Calculated properties

| Crystal | System | Method | Change in the anion's energy on relaxing from the neutral's geometry (the anion is rearranged) [eV] |
|---|---|---|---|
| gaseous YCl3(NCMe) | name: (acetonitrile)trichloroyttrium | ωB97M-V//ωB97X-D3(BJ) | -1.21 |